DFT results

According to r2SCAN+D3(BJ), the (100) Cu1 Mo1 Ti1 surface (space group P4/nmm) (6.2-Å-thick slab) has a surface energy of 3.30 J/m2.

At the HSE06 level, P incorporated on the As sublattice in As1 In1 S1 (space group P21/m) (substitution level 1/8) shows a substitution energy of 0.34 eV.

According to PBEsol, Co2 Cu1 Sc4 (space group R-3m) has an energy of formation of -0.25 eV/atom.

According to TASK, a neutral Cu interstitial in TlAlI4 (space group P21/c) (24-atom cell) has a computed widest gap near the Fermi level of 1.956 eV and a computed gap between filled and empty levels of 0.952 eV.

According to r2SCAN+rVV10, Cd2 K3 Rb1 Sn2 (space group Pm) has a computed gap between filled and empty levels of 0.183 eV.

At the PBEsol level, the (100) Ge2 Pd1 Sr1 Zn1 surface (space group I-4m2) (6.4-Å-thick slab) shows a surface energy of 1.07 J/m2.

According to r2SCAN, the (110) surface of YZr2Zn (space group P4mm) (4.6 Å film) has a mean distance to the nearest neighbour of 2.842 Å, a distance between the film's outermost nuclei of 2.594 Å and a shortest distance between two atoms of 2.727 Å.

According to HSE06+D3(BJ), Br incorporated on the S sublattice (site 1 of 3) in Ga2 In2 S3 Te1 (space group P3m1) (substitution level 1/12) has a computed gap between filled and empty levels of 0.000 eV.